Computed values

[r²SCAN-D4//ωB97X-D3(BJ)] gas-phase dissociative ionization e⁻ + HCOOMe → OCH3 + HCO⁺ + 2 e⁻, parent molecule: methyl formate: thermochemical reaction threshold ΔE(0 K) = 12.49 eV
[r²SCAN-D4//ωB97X-D3(BJ)] gas-phase dissociative electron attachment e⁻ + InMe2(iPr) → InMe2 + iPr⁻ (remark: not checked against measurements): thermochemical reaction threshold ΔE(0 K) = 2.37 eV
[PBE0-D3(BJ)//ωB97X-D3(BJ)] the gas-phase dissociative ionization e⁻ + CrO2Cl(NH2) → CrOCl(NH2)⁺ + O + 2 e⁻ (remark: not checked against measurements; the double hybrid and the other functionals disagree): thermochemical reaction threshold ΔE(0 K) = 13.20 eV
[r²SCAN-D4//ωB97X-D3(BJ)] the gas-phase ion-pair formation e⁻ + SiHMe2 → SiHMe⁺ + CH3⁻ + e⁻ (remark: not checked against measurements): thermochemical reaction threshold ΔE(0 K) = 11.08 eV